Relaxed structures from a DFT study of interstitial Zn at the perfect screw dislocation in GaAs (F-43m)

They can include metastable forms and reference structures, such as a clean host or a free molecule. Learned potentials proposed many of the starting structures, and made any amorphous part.

The defect in the dipole's cell (As288Ga288Zn), relaxed in r2SCAN:
577
Lattice="21.2493 -19.6576 2.0034 20.655 19.6576 -2.0062 0 0 16.0337" pbc="T T T"
Ga 30.107 10.232 -0.968
As 13.843 9.341 -0.753
As 27.774 9.47 -0.755
Ga 13.84 6.887 -0.681
As 25.464 6.18 -0.563
Ga 16.158 10.172 -0.599
Ga 23.124 10.261 -0.566
As 16.159 12.627 -0.562
Ga 25.43 13.561 -0.59
As 18.511 6.12 -0.506
Ga 20.82 6.963 -0.487
As 20.812 9.418 -0.529
As 23.116 12.717 -0.504
Ga 18.466 13.472 -0.472
Ga 18.539 3.668 -0.362
As 18.446 15.925 -0.322
Ga 20.743 16.784 -0.292
Ga 33.87 0.332 -0.036
Ga 40.741 0.399 0.023
As 20.661 19.232 -0.023
Ga 5.791 0.482 0.114
Ga 29.863 0.648 0.298
As 25.689 -3.664 0.374
Ga 14.122 -2.958 0.38
Ga 28.004 -2.835 0.446
As 5.689 2.922 0.386
Ga 35.992 3.611 0.45
As 33.681 2.746 0.634
Ga 8.004 3.694 0.619
As 11.853 -3.885 0.693
As 8.01 6.16 0.731
As 30.412 -6.96 0.823
Ga 11.812 -6.3 0.774
Ga 31.289 6.955 0.91
As 10.338 9.398 0.977
As 31.293 9.413 0.986
As 9.46 -6.97 1.122
Ga 10.331 6.937 1.059
Ga 32.746 -6.231 1.174
As 32.749 -3.773 1.219
As 28.935 6.277 1.221
Ga 12.671 10.162 1.213
As 12.726 2.781 1.327
Ga 28.944 3.861 1.307
Ga 26.614 10.283 1.293
As 15.018 6.086 1.369
Ga 24.301 6.997 1.449
As 17.327 9.373 1.423
As 24.297 9.453 1.422
As 26.616 12.744 1.365
Ga 14.99 13.438 1.431
Ga 7.042 -2.768 1.53
Ga 15.03 3.629 1.516
As 21.99 6.154 1.524
Ga 17.332 6.918 1.473
Ga 19.638 10.214 1.475
As 19.629 12.669 1.527
Ga 21.937 13.514 1.524
As 4.741 -3.638 1.588
Ga 35.056 -2.946 1.584
Zn 31.821 -0.698 1.608
As 26.665 2.903 1.578
As 10.711 -0.571 1.66
As 19.71 2.848 1.679
Ga 22.011 3.698 1.665
As 21.903 15.966 1.684
Ga 12.944 0.366 1.915
Ga 26.576 0.431 1.882
As 17.5 -0.457 2.021
As 35.005 -0.494 1.981
As 24.315 -0.402 1.976
Ga 2.283 0.438 2.008
Ga 19.791 0.401 1.968
Ga 37.303 0.37 2.033
As 6.959 -0.334 2.097
As 20.009 -16.809 2.298
Ga 22.311 -15.954 2.31
As 22.195 -3.696 2.282
Ga 17.57 -2.908 2.272
Ga 24.497 -2.842 2.318
As 22.285 -13.501 2.446
As 19.923 -6.992 2.44
Ga 22.233 -6.149 2.441
As 15.27 -3.755 2.402
As 37.182 2.81 2.402
Ga 4.535 3.731 2.408
Ga 17.629 -12.745 2.497
Ga 24.596 -12.664 2.516
As 17.621 -10.287 2.545
As 24.593 -10.207 2.544
Ga 19.935 -9.447 2.492
Ga 15.281 -6.209 2.539
As 15.313 -13.583 2.599
As 26.909 -6.911 2.596
As 29.256 -3.643 2.578
Ga 10.612 -2.916 2.613
Ga 26.906 -9.366 2.673
As 9.176 3.01 2.72
Ga 12.968 -9.478 2.762
As 12.97 -7.029 2.775
Ga 29.241 -6.112 2.764
Ga 32.494 3.651 2.767
As 32.478 6.112 2.847
Ga 29.894 0.696 2.91
Ga 30.113 10.248 3.043
Ga 9.076 0.606 3.067
As 11.524 6.104 3.132
As 33.929 -7.048 3.205
Ga 8.29 -6.1 3.191
Ga 31.582 -2.977 3.233
Ga 11.524 3.637 3.227
As 30.135 3.065 3.274
Ga 13.844 6.907 3.333
Ga 27.774 7.026 3.281
As 13.839 9.365 3.263
As 27.781 9.477 3.273
As 8.316 -3.63 3.364
As 25.466 6.188 3.448
Ga 16.157 10.182 3.411
Ga 23.121 10.252 3.442
As 16.152 12.637 3.449
Ga 25.427 13.551 3.41
As 18.504 6.109 3.501
Ga 20.815 6.955 3.518
As 20.809 9.411 3.478
As 23.115 12.708 3.501
Ga 18.461 13.478 3.54
As 36.232 -3.767 3.577
As 16.216 2.807 3.581
Ga 18.527 3.654 3.646
Ga 25.487 3.733 3.564
Ga 38.531 -2.913 3.703
Ga 3.546 -2.832 3.651
As 23.184 2.887 3.687
As 18.434 15.932 3.692
Ga 20.733 16.788 3.723
As 27.861 -0.34 3.879
As 38.482 -0.464 3.989
As 3.388 -0.394 3.994
As 20.954 -0.427 3.996
Ga 16.26 0.368 3.963
Ga 23.229 0.439 3.968
Ga 40.765 0.399 4.023
As 20.653 19.236 4.01
As 31.625 -0.612 4.109
As 13.934 -0.486 4.066
Ga 33.886 0.348 4.08
Ga 5.655 0.439 4.077
As 23.482 -16.771 4.291
Ga 18.834 -15.997 4.338
As 18.737 -3.73 4.29
Ga 21.036 -2.876 4.258
Ga 18.763 -6.184 4.438
As 25.703 -3.637 4.38
Ga 14.079 -2.93 4.387
Ga 28.016 -2.778 4.442
As 5.71 2.907 4.395
As 18.805 -13.542 4.479
As 25.764 -13.474 4.527
Ga 21.117 -12.698 4.46
As 21.108 -10.241 4.498
Ga 23.422 -9.4 4.532
As 16.454 -7.024 4.529
As 23.414 -6.942 4.47
Ga 35.985 3.621 4.471
Ga 14.15 -12.761 4.65
Ga 16.46 -9.478 4.567
Ga 25.73 -6.097 4.557
Ga 28.077 -12.653 4.696
As 14.148 -10.31 4.717
As 28.079 -10.2 4.7
As 11.745 -3.665 4.679
As 33.677 2.77 4.663
Ga 7.998 3.832 4.678
As 30.414 -6.96 4.838
Ga 11.76 -6.149 4.775
As 7.989 6.254 4.754
Ga 30.406 -9.418 4.927
Ga 31.283 6.943 4.919
As 10.34 9.412 4.984
As 31.289 9.403 4.991
As 9.452 -6.946 5.139
Ga 10.335 6.954 5.064
Ga 32.76 -6.258 5.181
As 32.788 -3.83 5.238
As 28.954 6.187 5.245
Ga 12.666 10.184 5.236
Ga 26.601 10.296 5.301
As 12.72 2.731 5.365
Ga 28.948 3.729 5.366
As 15.014 6.067 5.376
As 17.326 9.37 5.429
As 24.292 9.45 5.431
As 26.6 12.746 5.377
Ga 14.984 13.444 5.448
Ga 7.061 -2.81 5.503
Ga 15.028 3.604 5.534
As 21.984 6.155 5.531
Ga 17.329 6.911 5.481
Ga 24.294 6.994 5.459
Ga 19.64 10.213 5.482
As 19.634 12.669 5.532
Ga 21.944 13.517 5.53
As 4.747 -3.655 5.587
Ga 35.073 -2.946 5.586
As 26.639 2.931 5.592
Ga 9.04 0.554 5.673
As 19.707 2.847 5.682
Ga 22.009 3.703 5.667
As 21.915 15.972 5.686
Ga 19.771 0.398 5.942
Ga 26.724 0.493 5.871
As 17.493 -0.466 5.966
As 35.093 -0.508 5.992
As 6.832 -0.39 6.027
As 24.426 -0.38 5.99
Ga 37.347 0.363 6.034
Ga 12.849 0.326 6.13
Ga 2.287 0.438 6.058
As 20.013 -16.81 6.305
Ga 22.313 -15.96 6.315
As 22.211 -3.684 6.296
Ga 17.56 -2.913 6.265
Ga 24.515 -2.826 6.331
As 15.262 -3.764 6.382
As 37.194 2.804 6.404
Ga 4.532 3.729 6.39
As 22.29 -13.504 6.453
Ga 17.63 -12.739 6.509
Ga 24.601 -12.662 6.526
Ga 19.938 -9.441 6.504
As 19.929 -6.984 6.453
Ga 15.278 -6.217 6.534
Ga 22.241 -6.14 6.452
As 15.316 -13.576 6.618
As 17.625 -10.281 6.559
As 24.594 -10.207 6.551
As 26.908 -6.921 6.6
As 29.242 -3.63 6.578
Ga 12.963 -9.482 6.737
Ga 26.912 -9.381 6.676
As 12.961 -7.028 6.722
As 9.17 2.868 6.652
Ga 29.229 -6.095 6.767
Ga 10.61 -3.017 6.825
Ga 32.443 3.633 6.804
As 32.461 6.101 6.86
As 10.695 -0.592 7.08
As 31.679 -0.509 7.085
As 11.508 6.101 7.133
Ga 30.106 10.235 7.05
As 33.917 -7.021 7.241
Ga 8.269 -6.107 7.212
Ga 31.575 -2.935 7.151
Ga 11.48 3.638 7.201
As 30.117 2.904 7.344
Ga 13.839 6.89 7.334
Ga 27.764 7.036 7.256
As 13.842 9.346 7.261
As 27.772 9.478 7.266
As 8.273 -3.651 7.404
Ga 16.157 10.176 7.417
Ga 25.431 13.561 7.427
As 18.512 6.119 7.51
As 25.461 6.187 7.455
Ga 20.82 6.962 7.529
As 20.813 9.417 7.487
Ga 23.125 10.26 7.45
As 16.156 12.631 7.454
As 23.118 12.716 7.512
Ga 18.464 13.473 7.545
As 36.219 -3.763 7.599
As 16.241 2.81 7.596
Ga 25.471 3.734 7.6
Ga 38.517 -2.911 7.721
Ga 3.562 -2.826 7.653
As 23.168 2.888 7.692
Ga 18.539 3.667 7.653
As 18.441 15.927 7.694
Ga 20.739 16.783 7.725
Ga 23.21 0.437 7.938
As 38.45 -0.464 8.025
As 3.49 -0.383 8.012
As 20.92 -0.423 7.986
As 27.77 -0.384 7.981
Ga 33.797 0.318 7.988
Ga 16.424 0.375 7.966
Ga 40.731 0.399 8.047
As 20.656 19.231 7.996
As 14.184 -0.508 8.053
Ga 5.792 0.483 8.133
As 23.477 -16.769 8.304
Ga 18.837 -15.995 8.345
As 18.722 -3.724 8.294
Ga 21.024 -2.872 8.26
Ga 29.97 0.591 8.274
Ga 18.753 -6.179 8.446
As 25.698 -3.655 8.393
Ga 14.122 -2.958 8.397
As 5.689 2.922 8.403
As 18.809 -13.542 8.486
As 25.766 -13.473 8.539
Ga 21.119 -12.699 8.465
As 21.11 -10.244 8.505
Ga 23.423 -9.404 8.541
As 16.441 -7.018 8.538
As 23.412 -6.949 8.48
Ga 28.014 -2.816 8.48
Ga 35.986 3.615 8.464
Ga 16.448 -9.475 8.576
Ga 25.727 -6.111 8.563
Ga 8.004 3.695 8.636
Ga 14.132 -12.75 8.66
Ga 28.073 -12.633 8.74
As 14.126 -10.286 8.724
As 28.077 -10.184 8.725
As 11.854 -3.884 8.71
As 33.685 2.744 8.651
As 8.01 6.161 8.747
As 30.405 -6.951 8.84
Ga 11.812 -6.299 8.791
Ga 30.41 -9.413 8.938
Ga 31.287 6.955 8.929
As 10.337 9.399 8.991
As 31.292 9.412 9.004
As 9.461 -6.968 9.139
Ga 10.331 6.938 9.075
Ga 32.72 -6.174 9.196
As 32.728 -3.707 9.247
As 28.933 6.273 9.237
Ga 12.668 10.172 9.222
As 12.727 2.781 9.343
Ga 28.928 3.855 9.308
Ga 26.613 10.288 9.313
As 15.019 6.084 9.382
As 17.327 9.374 9.438
As 24.295 9.456 9.44
As 26.616 12.747 9.384
Ga 14.984 13.445 9.446
Ga 7.043 -2.768 9.546
Ga 15.031 3.628 9.531
As 21.988 6.155 9.542
Ga 17.333 6.918 9.489
Ga 24.298 7.001 9.467
Ga 19.639 10.214 9.491
As 19.63 12.668 9.542
Ga 21.938 13.513 9.54
As 4.742 -3.639 9.604
Ga 35.04 -2.935 9.601
As 26.648 2.915 9.595
As 10.712 -0.571 9.677
As 19.707 2.847 9.695
Ga 22.007 3.7 9.681
As 21.904 15.965 9.699
Ga 12.945 0.366 9.931
Ga 26.575 0.449 9.916
As 17.496 -0.458 10.037
As 34.942 -0.498 9.987
As 24.318 -0.399 9.994
Ga 2.28 0.437 10.026
Ga 19.786 0.4 9.982
Ga 37.244 0.374 10.043
As 6.961 -0.334 10.114
As 20.008 -16.809 10.317
Ga 22.31 -15.955 10.328
As 22.195 -3.695 10.299
Ga 17.569 -2.908 10.288
Ga 24.496 -2.84 10.334
As 15.269 -3.756 10.418
As 37.172 2.813 10.418
Ga 4.534 3.729 10.425
As 22.284 -13.502 10.463
Ga 17.628 -12.744 10.513
Ga 24.595 -12.665 10.533
Ga 19.935 -9.446 10.508
As 19.923 -6.991 10.457
Ga 22.233 -6.147 10.458
As 15.313 -13.581 10.615
As 17.622 -10.286 10.562
As 24.592 -10.208 10.561
As 26.907 -6.912 10.614
Ga 15.28 -6.209 10.556
As 29.261 -3.644 10.595
Ga 10.613 -2.916 10.63
Ga 26.905 -9.366 10.691
As 9.176 3.01 10.737
Ga 12.967 -9.479 10.78
As 12.97 -7.03 10.792
Ga 29.236 -6.106 10.784
Ga 32.481 3.635 10.766
As 32.472 6.1 10.862
Ga 29.986 0.612 10.963
Ga 9.078 0.606 11.084
As 11.524 6.103 11.147
Ga 30.112 10.247 11.061
As 33.922 -7.034 11.209
Ga 8.29 -6.099 11.209
Ga 31.57 -2.902 11.246
As 30.117 3.019 11.249
Ga 11.524 3.637 11.243
Ga 13.845 6.905 11.344
Ga 27.773 7.024 11.295
As 13.841 9.362 11.269
As 27.78 9.476 11.29
As 8.316 -3.629 11.381
Ga 16.157 10.183 11.425
Ga 25.426 13.552 11.428
As 18.503 6.109 11.517
As 25.462 6.192 11.466
Ga 20.813 6.956 11.535
As 20.808 9.411 11.495
Ga 23.12 10.253 11.46
As 16.153 12.638 11.46
As 23.114 12.708 11.518
As 36.224 -3.759 11.592
As 16.216 2.807 11.598
Ga 25.476 3.739 11.582
Ga 18.462 13.478 11.553
Ga 38.523 -2.91 11.718
Ga 3.547 -2.833 11.667
As 23.176 2.888 11.703
Ga 18.526 3.654 11.663
As 18.435 15.933 11.703
Ga 20.734 16.787 11.737
As 27.874 -0.341 11.884
As 38.454 -0.46 11.991
As 3.39 -0.395 12.009
As 20.946 -0.428 12.009
Ga 16.259 0.368 11.98
Ga 23.218 0.439 11.979
Ga 40.746 0.399 12.035
As 20.65 19.236 12.016
As 13.933 -0.487 12.083
Ga 33.822 0.325 12.085
Ga 5.656 0.438 12.092
As 31.596 -0.627 12.156
As 23.48 -16.772 12.308
As 18.735 -3.732 12.306
Ga 21.033 -2.877 12.274
Ga 18.827 -16 12.354
As 25.696 -3.641 12.397
Ga 14.078 -2.93 12.404
Ga 28.004 -2.777 12.442
As 5.71 2.906 12.412
As 18.802 -13.544 12.496
As 25.763 -13.475 12.544
Ga 21.114 -12.7 12.477
As 21.106 -10.243 12.515
Ga 23.42 -9.402 12.549
As 16.452 -7.026 12.545
As 23.412 -6.945 12.487
Ga 18.761 -6.185 12.455
Ga 35.97 3.616 12.485
Ga 16.457 -9.481 12.583
Ga 25.727 -6.101 12.574
Ga 14.144 -12.767 12.666
Ga 28.077 -12.655 12.713
As 14.145 -10.315 12.733
As 28.079 -10.202 12.717
As 11.745 -3.666 12.696
As 33.663 2.757 12.669
Ga 7.998 3.831 12.695
Ga 11.76 -6.15 12.792
As 7.988 6.252 12.77
Ga 30.406 -9.422 12.944
As 30.416 -6.967 12.852
Ga 31.284 6.934 12.932
As 10.342 9.407 13
As 31.288 9.396 13.007
Ga 10.335 6.951 13.08
As 9.452 -6.947 13.156
Ga 32.763 -6.265 13.198
As 32.788 -3.842 13.235
As 28.956 6.17 13.25
Ga 12.674 10.165 13.247
Ga 26.601 10.295 13.318
As 12.72 2.731 13.383
Ga 28.939 3.705 13.357
As 15.013 6.068 13.392
As 17.325 9.37 13.444
As 24.291 9.45 13.449
As 26.6 12.745 13.395
Ga 7.062 -2.81 13.52
As 21.983 6.156 13.549
Ga 17.328 6.911 13.498
Ga 24.293 6.994 13.478
Ga 19.639 10.213 13.499
As 19.633 12.67 13.547
Ga 14.99 13.438 13.463
Ga 21.944 13.518 13.547
As 4.747 -3.654 13.604
Ga 35.062 -2.961 13.612
As 26.631 2.92 13.6
Ga 15.028 3.604 13.55
Ga 9.041 0.554 13.69
As 19.707 2.847 13.7
Ga 22.008 3.703 13.685
As 21.915 15.973 13.702
Ga 26.708 0.477 13.863
As 17.491 -0.466 13.984
As 35.083 -0.511 13.989
As 6.833 -0.39 14.044
As 24.411 -0.384 13.996
Ga 19.77 0.398 13.958
Ga 12.85 0.326 14.147
Ga 2.285 0.438 14.069
Ga 37.341 0.363 14.051
As 20.007 -16.811 14.321
Ga 22.31 -15.962 14.332
As 22.205 -3.688 14.313
Ga 17.559 -2.913 14.282
Ga 24.507 -2.828 14.344
As 15.261 -3.765 14.399
As 37.188 2.803 14.418
Ga 4.532 3.728 14.406
As 22.288 -13.507 14.469
Ga 17.626 -12.742 14.525
Ga 24.599 -12.665 14.542
Ga 19.935 -9.444 14.52
As 19.926 -6.987 14.47
Ga 22.237 -6.144 14.469
As 15.311 -13.58 14.635
As 17.622 -10.284 14.575
As 24.591 -10.21 14.568
As 26.906 -6.928 14.616
Ga 15.277 -6.219 14.551
As 29.235 -3.648 14.585
Ga 26.91 -9.387 14.692
As 12.96 -7.031 14.739
As 9.171 2.868 14.669
Ga 12.961 -9.486 14.754
Ga 29.23 -6.11 14.782
Ga 10.61 -3.017 14.842
Ga 32.448 3.622 14.804
As 32.46 6.093 14.877
As 10.696 -0.593 15.097
As 31.677 -0.551 15.145
As 33.931 -7.047 15.244
Ga 8.269 -6.107 15.229
Ga 31.577 -3.008 15.159
Ga 11.48 3.638 15.219
As 11.508 6.099 15.151
As 30.112 2.915 15.35
Ga 27.768 7.024 15.266
As 8.273 -3.651 15.421
As 36.229 -3.768 15.614
As 16.241 2.811 15.614
Ga 25.48 3.725 15.618
Ga 38.525 -2.914 15.736
Ga 3.563 -2.825 15.669
As 23.173 2.886 15.71
As 38.464 -0.466 16.031
As 3.489 -0.382 16.025
As 20.92 -0.424 16.003
As 27.737 -0.417 15.957
Ga 16.425 0.376 15.985
Ga 23.209 0.436 15.952
As 14.185 -0.508 16.071
As 23.476 -16.77 16.32
As 18.721 -3.725 16.312
Ga 21.022 -2.873 16.278
Ga 18.833 -15.997 16.362
As 18.807 -13.543 16.502
Ga 21.117 -12.701 16.481
As 21.108 -10.247 16.522
As 23.409 -6.953 16.496
Ga 18.751 -6.18 16.463
As 25.765 -13.475 16.555
Ga 16.447 -9.477 16.593
Ga 23.421 -9.408 16.557
As 16.44 -7.019 16.555
Ga 25.723 -6.119 16.58
Ga 14.13 -12.754 16.677
As 14.125 -10.289 16.742
As 28.076 -10.188 16.742
Ga 28.072 -12.636 16.756
Ga 30.41 -9.421 16.955
